{"compound": "BaCuAl2", "space_group": "R3m, #160", "method": "DFT (r2SCAN)", "enthalpy of formation [eV per atom]": -0.2}
{"compound": "Nb4P2S21", "space_group": "C2, #5", "method": "r2SCAN+rVV10", "enthalpy of formation [eV per atom]": -0.7}
{"compound": "AuCd3", "space_group": "P63cm, #185", "method": "DFT (r2SCAN)", "Au–Cd nearest-neighbor distance [angstrom]": 2.78}
{"compound": "Ca2Sn3O8", "space_group": "P63mc", "method": "hybrid DFT (HSE06)", "calculated band-gap energy [eV]": 3.9}
{"compound": "Co3Zn2", "space_group": "R-3m, #166", "method": "DFT (r2SCAN)", "reflectance at 450 nm [%]": 56, "reflectance at 550 nm [%]": 62, "reflectance at 633 nm [%]": 63, "reflectance at 650 nm [%]": 63}
{"compound": "Ac3MoN5", "space_group": "I4/mcm, #140", "method": "DFT (r2SCAN)", "enthalpy of formation [eV per atom]": -1.3}
{"compound": "Zr3CuAu2Al3", "space_group": "P-62m, #189", "method": "DFT (r2SCAN)", "plasma energy ħω_p [eV]": 1.83, "rms band velocity at the Fermi level [×10⁵ m/s]": 2.50, "ρ_0 × λ [×10⁻¹⁶ Ω m²]": 40.1, "min. plasma freq. [eV]": 1.72, "largest principal value of ω_p [eV]": 2.04, "electrical resistivity times electron mean free path (ρ·λ) for transport along the best axis [×10⁻¹⁶ Ω m²]": 34.2}
{"compound": "Sr3Fe2NbO9", "space_group": "P-3m1", "method": "r2SCAN+U", "optical absorption per unit volume of a small spherical particle in water between 400 and 700 nm [μm²/μm³]": 5.1, "optical absorption per unit volume of a small spherical particle in water between 700 and 1350 nm [μm²/μm³]": 10}